Formula	Symmetry	Functional	Remark	Result
Cs2AuH5	I4mm	PBEsol+D3	-	theoretical minimum direct band gap 1.295 eV
LaPt4Ag	#187	HSE06	doubtful: it includes the strain energy of another functional's geometry	ΔHf -0.7 eV per atom
Ta5Si	Cmmm	BEEF-vdW	-	average volume per atom 17 Å³ per atom
CaScSeS	#160	HSE12s	-	theoretical energy band gap 0.0 eV
RuPdZn2	#225	GGA-PBEsol	-	c44 110.9 GPa; polarization-averaged intraband plasma energy 6.030 eV; bulk resistivity × MFP, directional mean 7.434 10⁻¹⁶ Ω m²; νH 0.321; longitudinal wave velocity of the polycrystalline aggregate 5.286 km s⁻¹; aggregate shear-wave velocity VS 2.714 km s⁻¹
CaPt2Zn3	#191	WC	-	theoretical energy band gap 0.0 eV
Al6BSb7	R3m	GGA-PBEsol	-	compression modulus 57 GPa
Ru4Zr3Ge	#229	PET-OMat-S (machine-learned potential)	-	average volume per atom 16 Å³ per atom